CHCHCCHC on the Al-terminated (100) surface of NiAl was studied in rev-vdW-DF2, where its minimum adsorbate–surface C–Al distance equals 1.95 Å, its longest C-C bond length in the adsorbate equals 1.44 Å and its longest C–H bond in the adsorbed species equals 1.11 Å. Within rev-vdW-DF2, subsurface interstitial H under the Cu(100) surface (the most weakly bound atom of an adsorbed layer of 15.4 H atoms/nm² (9 per cell), with the others left on the surface, most stable site 2.15 to 4.3 Å deep) (remark: metastable, as a structure with another adatom moved lies lower) is found to have a wavenumber ν̃ of the lowest of three localised hydrogen vibrations in a static lattice of 607 cm^-1, a ν_mid(H) (middle of 3 modes, fixed host) of 714 cm^-1 and a frequency ν of the stiffest of the three localized H modes with the host held fixed of 733 cm^-1. Within HSE, interstitial Zr in alpha-quartz GeO2 in P3121 (in the lowest form on its migration path) (remark: not checked against measurements) is found to have a relaxation volume at charge +2, Fermi level at the top of the valence band of 20.5 Å^3 and a relaxation volume in charge state +2 with the Fermi level at the conduction band minimum of 38.4 Å^3. Within r2SCAN ΔSCF on r2SCAN+rVV10 geometries, a Zn atom (bonded to 2 C, and to O of the surface) of intact adsorbed ZnEt2 on hydroxyl-terminated MgO(111) with 13.1 bridging OH groups per square nanometer (areal coverage of 1.09 per square nanometer) (remark: not checked against measurements) is found to have a core-level Zn 2p3/2 binding-energy shift relative to Zn bonded to 2 C in gaseous ZnEt2 of -3.70 eV, an initial-state part of the Zn 2p3/2 shift (relative to Zn bonded to 2 C in gaseous ZnEt2) of -2.77 eV and a final-state (screening) part of the Zn 2p3/2 shift (relative to Zn bonded to 2 C in gaseous ZnEt2) of -0.93 eV. Within PBEsol ΔSCF on r2SCAN geometries, a Ti atom (bonded to 1 H at 1.75 Å and 6 N at 2.12 to 2.27 Å; bonded to the added H; 4.3 Å into the electrode from the electrode's outer plane) at interstitial H (3.3 Å into the electrode from the electrode's outer plane) in a stack of (010)-oriented monoclinic ZrO2 between two (001)-oriented TiN electrodes with O added at an areal density of 5.5 nm⁻² (remark: atoms' shifts narrowly missed their lab check; one small model of the interface; a lower structure may be missing) is found to have a Ti 2p3/2 BE (vs. E_F, calibrated to one measured line) of 455.48 eV, a ΔBE of Ti 2p (reference: mean line inside the electrode, defect absent) of -0.01 eV, an initial-state component of the Ti 2p binding-energy shift, referenced to the average peak position inside the electrode in the defect-free structure of -0.02 eV and a Ti 2p final-state shift vs. the mean peak position in the electrode interior in the absence of the defect of 0.01 eV. The recoil ejection of SiCl2 from the surface of surface formed when 8.5 Cl atoms per nm² are added to clean Si(100) with p(2×2) dimer buckling (SiCl2 recoiling as a unit along the outward normal, bound to the surface by 2 Si–Si bonds, its Si initially 3.57 Å below the uppermost atom, 1.18 nm² supercell at 0 K) was studied in r2SCAN molecular dynamics (remark: not checked against measurements), where its estimated outward kinetic energy of the ejected SiCl2 after a recoil of 6.226 eV equals 0.09 eV, its estimated outward kinetic energy of the ejected SiCl2 after a recoil of 6.568 eV equals 0.33 eV and its estimated outward kinetic energy of the ejected SiCl2 after a recoil of 6.929 eV equals 0.70 eV. NH3 adsorbed on the mixed aluminum/cobalt-terminated (110) face of CoAl already covered with 3.3 iodine atoms per square nanometer (supercell area of 0.91 nm²) was studied in optB88-vdW//rev-vdW-DF2 (remark: the same calculation in rev-vdW-DF2 missed its lab check on clean surfaces), where its ΔE_ads (negative for stable adsorption) equals -1.05 eV and its shift in adsorption energy vs. the clean surface (positive if weaker) equals -0.14 eV. A Zn atom (bonded to 3 O and 1 H; to 4 O without the defect; 1.66 Å from the defect) at interstitial H (charge -1; as H on metal; nearest metals Zn at 1.6 Å, Zn at 1.7 Å, Zn at 2.3 Å, Zn at 2.5 Å and Ga at 2.9 Å) in amorphous Ga-Zn oxide (Ga:Zn = 1:2) was studied in HSE06 on r2SCAN geometries (remark: such values missed their lab check; a learned potential made the glass; usually not the lowest form at this charge), where its C_Q (e²qQ/h) of ⁶⁷Zn equals -31.8 MHz.